We ran AM05 on Ru substituting for Cr (site 2 of 4) in HfTaCr4N6 (P3m1) (25% Ru) (remark: not the ground state) and found that its density of states N(E) averaged over approximately EF ± 0.4 eV is 0.653 states/eV per atom, its DOS spin polarization near EF is 16.28 %, its net μ_spin per cell is 5.749 Bohr magnetons and its maximum local spin moment is 1.956 Bohr magnetons.
When a gallium atom occupying a germanium lattice site in Ge₂Si₈Ta₂W₃ (Fmm2, orthorhombic) (x_Ga = 16.7%) is calculated with DFT-PBEsol, the density of states N(E) averaged over approximately EF ± 0.4 eV is 0.256 states/eV per atom.
We ran DFT-PBEsol on C₂SiW (P3m1, trigonal) and found that its density of states N(E) averaged over approximately EF ± 0.4 eV is 0.339 states/eV per atom.
When Au (Fm-3m) is calculated with rev-vdW-DF2, the density of states N(E) averaged over approximately EF ± 0.4 eV is 0.319 states/eV per atom.
When a neutral Nb-on-W antisite (next to 3 S and 3 Se) in NbWS3Se (P1) (24-atom cell) is calculated with r²SCAN+D3(BJ)+SOC, the density of states N(E) averaged over approximately EF ± 0.4 eV is 0.459 states/eV per atom.
When Mo₃NbSe₈ (Pmm2, orthorhombic) is calculated with DFT-r2SCAN, the density of states N(E) averaged over approximately EF ± 0.4 eV is 0.300 states/eV per atom.
We ran DFT-PBEsol on a carbon atom occupying an arsenic lattice site (4-fold site) in As₃Cd₄Rb (R3̄m, rhombohedral) (x_C = 16.7%) (remark: doubtful) and found that its density of states N(E) averaged over approximately EF ± 0.4 eV is 0.214 states/eV per atom.
We ran DFT-PBE on platinum at a substitutional site in elemental silver (Ag) (Fm3̄m, cubic) (1 in every 27 substituted) (remark: doubtful) and found that its density of states N(E) averaged over approximately EF ± 0.4 eV is 0.259 states/eV per atom.
When ruthenium at a substitutional site in alpha-iron (1 in every 32 substituted) is calculated with DFT-PBE, the density of states N(E) averaged over approximately EF ± 0.4 eV is 0.943 states/eV per atom, the DOS spin polarization near EF is 27.95 %, the net μ_spin per cell is 66.86 Bohr magnetons and the maximum local spin moment is 2.217 Bohr magnetons.
When TiWAl4 (I-4m2) is calculated with DFT-PBE, the density of states N(E) averaged over approximately EF ± 0.4 eV is 0.615 states/eV per atom.
When CSi₇ (Pm, monoclinic) is calculated with PW91, the density of states N(E) averaged over approximately EF ± 0.4 eV is 0.057 states/eV per atom.
When LaSi₂Zn₃ (P6/mmm, hexagonal) is calculated with PBE+D4+U, the density of states N(E) averaged over approximately EF ± 0.4 eV is 0.444 states/eV per atom.